At the PBEsol+D3(BJ) level, orthorhombic AlB$_{3}$N$_{4}$ (Imm2) (under an applied pressure of 4 GPa) shows a mean electron effective mass of 0.50 electron masses.